| compound | system | theory | remark | energy change on ligand uptake [eV] |
|---|---|---|---|---|
| α-Al2O3 (0001), clean surface | reaction Al(Me2amd)* + H(Me2amd)(g) → Al(Me2amd)2* + H* (on O) (Me2amd = N,N'-dimethylacetamidinate) at a top Al atom (originally bonded to 3 O), 1.37 nm² supercell | r²SCAN+rVV10 | not checked against measurements; a state may be metastable | -2.84 |
| β-phase ZrF4(-111) | reaction Zr(hfac)2* + F* + Hhfac(g) → Zr(hfac)3* + HF(g) at a top Zr atom (originally bonded to 6 F), 1.80 nm² supercell | r²SCAN+rVV10 | not checked against measurements; a state may be metastable | -0.08 |
| β-phase ZrF4(100) | reaction Zr(CH3)3* + F* + CH4(g) → Zr(CH3)4* + HF(g) at a top Zr atom (originally bonded to 6 F), 1.54 nm² supercell | ωB97M-V//r²SCAN+rVV10 | not checked against measurements | 3.13 |
| fluorinated (110) face of rutile-phase SnO2 carrying 9.3 fluorine atoms per square nanometer | reaction SnH* + F* + H2(g) → SnH2* + HF(g) at a top Sn atom (originally bonded to 5 O and 1 F), 1.29 nm² supercell | HSE06-D3(BJ)//r²SCAN+rVV10 | not checked against measurements; a state may be metastable; sensitive to the slab's thickness | 2.25 |
| adsorbate-free m-HfO2(-111) | reaction Hf* + Htfac(g) → Hf(tfac)* + H* (on O) (tfac = trifluoroacetylacetonate) at a top Hf atom (originally bonded to 6 O), 1.31 nm² supercell | rev-vdW-DF2//r²SCAN+rVV10 | not checked against measurements | -2.48 |
| fluorine-terminated m-ZrO2(-111) with a F surface density of 18.0 nm⁻² | reaction ZrH3* + F* + H2(g) → ZrH4* + HF(g) at a top Zr atom (originally bonded to already come out onto the surface, 6.4 Å from its site, and has 6 F), reconstructed surface, 1.33 nm² cell | r²SCAN+rVV10 | not checked against measurements; includes a rearrangement of the surface; the surface has many rebuilt forms, and lower ones may exist; the surface is metastable, as it has a lower form | 2.13 |
| fluorinated (10-10) facet of wurtzite-phase ZnO carrying 11.9 F per square nanometre | reaction Zn* + F* + Hhfac(g) → Zn(hfac)* + HF(g) at a top Zn atom (originally bonded to 4 F and 1 O), 1.34 nm² supercell | RPBE//r²SCAN+rVV10 | not checked against measurements; the surface is metastable, as it has a lower form | 1.15 |
| (110) ZnF2 surface | reaction ZnCl* + F* + HCl(g) → ZnCl2* + HF(g) at a top Zn atom (originally bonded to 5 F), 1.65 nm² supercell | rev-vdW-DF2//r²SCAN+rVV10 | not checked against measurements; a state may be metastable | -0.26 |
| fluorinated β-Ga2O3(010), with 11.6 F per nm² | reaction Ga(Me2amd)2* + F* + H(Me2amd)(g) → Ga(Me2amd)3* + HF(g) (Me2amd = N,N'-dimethylacetamidinate) at a top Ga atom (originally bonded to 3 F and 2 O), 1.37 nm² cell | HSE06-D3(BJ)//r²SCAN+rVV10 | not checked against measurements; a state is an ion pair, not a neutral adsorbed molecule; a state may be metastable; the surface is metastable, as it has a lower form | 0.30 |
| Ru(0001) with an adatom | reaction Ru(hfac)2* + Hhfac(g) → Ru(hfac)3* + 0.5 H2(g) at the added Ru atom (originally bonded to 3 Ru), 1.57 nm² supercell | rev-vdW-DF2//r²SCAN+rVV10 | not checked against measurements; crowded by its periodic images; its electronic state is in doubt | -1.03 |
| bare bixbyite In2O3(111) | reaction In(Me2amd)* + H(Me2amd)(g) → In(Me2amd)2* + H* (on O) (Me2amd = N,N'-dimethylacetamidinate) at a top In atom (originally bonded to 5 O), 1.78 nm² cell | RPBE//r²SCAN+rVV10 | not checked against measurements; a state may be metastable | 1.10 |
| amorphous-phase AlF3 | reaction Al(NMe2)* + F* + Ga(NMe2)3(g) → Al(NMe2)2* + GaF(NMe2)2(g) at a top Al atom (originally bonded to 5 F), 1.39 nm² supercell | HSE06-D3(BJ)//r²SCAN+rVV10 | not checked against measurements; one site of one small amorphous model | -0.08 |
| amorphous-phase HfF4 | reaction Hf(CH3)3* + F* + Al(CH3)3(g) → Hf(CH3)4* + AlF(CH3)2(g) at a top Hf atom (originally bonded to 6 F), 1.39 nm² supercell | rev-vdW-DF2//r²SCAN+rVV10 | not checked against measurements; one site of one small amorphous model | 1.00 |
| (010) YF3 surface | reaction Y(NMe2)* + F* + HNMe2(g) → Y(NMe2)2* + HF(g) at a top Y atom (originally bonded to 8 F), 1.66 nm² supercell | r²SCAN+rVV10 | not checked against measurements; a state may be metastable | 1.52 |
| InF3(01-12) | reaction In* + F* + HNMe2(g) → In(NMe2)* + HF(g) at a top In atom (originally bonded to 6 F), 1.17 nm² cell | rev-vdW-DF2//r²SCAN+rVV10 | not checked against measurements | 0.18 |
| bare bixbyite Y2O3(111) | reaction Y(hfac)* + Hhfac(g) → Y(hfac)2* + H* (on O) at a top Y atom (originally bonded to 5 O), 1.94 nm² cell | ωB97M-V//r²SCAN+rVV10 | not checked against measurements; a state may be metastable | -2.33 |
| amorphous AlOF | reaction Al(OCH3)2* + F* + CH3OH(g) → Al(OCH3)3* + HF(g) at a top Al atom (originally bonded to 4 F and 2 O), in a rebuilt form of the surface, 1.39 nm² cell | RPBE//r²SCAN+rVV10 | not checked against measurements; one site of one small amorphous model | 0.71 |
| LaF3(0001) | reaction La(CH3)* + F* + CH4(g) → La(CH3)2* + HF(g) at a top La atom (originally bonded to 9 F), 1.33 nm² cell | r²SCAN+rVV10 | not checked against measurements | 3.07 |
| (10-14) CoCl2 surface | reaction Co* + Cl* + HNMe2(g) → Co(NMe2)* + HCl(g) at a top Co atom (originally bonded to 5 Cl), 1.49 nm² supercell | HSE06-D3(BJ)//r²SCAN+rVV10 | not checked against measurements | 0.75 |
| 5-coordinated surface site of ScF3 (100) | reaction Sc(acac)* + F* + Sn(acac)2(g) → Sc(acac)2* + SnF(acac)(g) at a top Sc atom (originally bonded to 5 F), 1.62 nm² supercell | r²SCAN+rVV10 | not checked against measurements; a state may be metastable; crowded by its periodic images | 0.17 |
| amorphous-phase GaF3 | reaction Ga(CH3)2* + F* + Al(CH3)3(g) → Ga(CH3)3* + AlF(CH3)2(g) at a top Ga atom (originally bonded to 5 F), 1.39 nm² supercell | ωB97M-V//r²SCAN+rVV10 | not checked against measurements; a state may be metastable; one site of one small amorphous model | -0.56 |